How well do first-principles methods describe NpO2 (Fm-3m)?

### Formation energy
| source | value | notes |
|---|---|---|
| HSE06 | -3.679 eV/atom | calculated |
| MACE-MPA-0 (machine-learned potential) | -3.317 eV/atom | calculated |
| PBEsol | -3.068 eV/atom | calculated |
| r²SCAN | -3.689 eV/atom | calculated |
| r²SCAN+U | -3.662 eV/atom | calculated |
| lab | -1074 kJ/mol, or -3.71 eV/atom | formation enthalpy, fluorite, 298 K, combustion calorimetry |

### Density
| source | value | notes |
|---|---|---|
| HSE06 | 11.27 g/cm³ | calculated |
| PBEsol | 11.83 g/cm³ | calculated |
| r²SCAN+U | 11.11 g/cm³ | calculated |
| r²SCAN | 11.17 g/cm³ | calculated |
| lab | 11.11 g/cm³ | cubic |
| lab | 11.1 g/cm³ | fluorite |

### Lattice constant a
| source | value | notes |
|---|---|---|
| PBEsol | 5.326 Å | calculated |
| lab | 5.433 Å | fluorite |
| lab | 5.43 Å | fluorite, 298 K |
| lab | 5.436 Å | fluorite |